Computed values

ωB97M-V//r2SCAN+rVV10 run on ClF3/wurtzite ZnO(10-10) adsorption system, fluorinated surface with 11.9 fluorine atoms/nm², molecularly adsorbed at 0.75 per nm² (remark: not checked against measurements; the surface is metastable, as it has a lower form; at best metastable, as a reacted form is lower in r2SCAN+rVV10) finished: E_slab+ads − E_slab − E_ads,free = -0.67 eV